Simulation summary

monoclinic zirconium(IV) oxide, Fe-on-Zr substitution (FeZr), charge +2, spin 3, about C1 symmetry, nucleus: Zr with 7 O at 2.04 to 2.28 Å, 3.13 Å from the atom with the most spin; r2SCAN on HSE06 geometries (remark: not checked against measurements); e²qQ/h (⁹¹Zr): -22.0 MHz
amorphous In-Ga-Zn oxide (In:Ga:Zn = 1:3:2), H atom (neighbours Zn at 1.67 Å (which has 3 O), In at 1.81 Å (5 O); nearest O at 2.48 and 2.57 Å) at interstitial H (charge -1; as H on metal; nearest metals Zn at 1.7 Å, In at 1.8 Å, Ga at 2.8 Å, In at 3.2 Å and Zn at 3.2 Å); HSE06 on r2SCAN geometries (remark: such values missed their lab check, which had only other elements; a learned potential made the glass; the structure isn't a minimum in HSE06; usually not the lowest form at this charge); C_Q (e²qQ/h) of ²H: 0.067 MHz; EFG asymmetry parameter η: 0.47
wurtzite CoO(0001) with 5.7 bridging OH per nm² (a model of cobalt's native oxide), HfCl4 adsorbed on a full inhibitor layer of aniline (bound by aniline + OH* → C6H6N* + H2O; 3.6 per nm²), 1.40 nm² cell, gas at 10 Pa; transition-state theory on HSE06-D3(BJ)//r2SCAN+rVV10 (remark: not checked against measurements; with estimated vibrations); log10 of the equilibrium fractional coverage by the intact molecule at 250 °C, ignoring reactions: 0.0
acid dissociation [GeF₃(OH)(H₂O)₂] ⇌ [GeF₃(OH)₂]⁻ + H₂O + H⁺ in aqueous solution; ωB97M-V/SMD//B3LYP-D4 with no outer waters and a literature proton hydration energy (remark: this method missed its lab check; the method's mean absolute error on like measurements is 4.1 log units); pKa value at 25 °C: -5.4; ΔG° of reaction at 25 °C: -31.0 kJ mol⁻¹